DFT results

PET-MAD-S 1.6 (machine-learned potential) gives Ti3NbAl2N2 (P3m1) an E_form of -1.19 eV per atom.
r2SCAN gives HfTaB₄ (No. 71) an a-axis length of 3.114 Å, a length of lattice vector b of 5.386 Å, a c lattice constant of 6.765 Å, a volumetric mass density of 11.79 g/cm3 and a mean NN distance of 2.016 Å.